Computed values

With r2SCAN+U+rVV10, we obtain for CdCl6K2V (#225) an E_f of -1.77 eV per atom.
Calculations on MnSn2Ti6 (#189) with DFT (r2SCAN) yield a maximum integrated spin magnetization within an atomic sphere of 1.19 μB.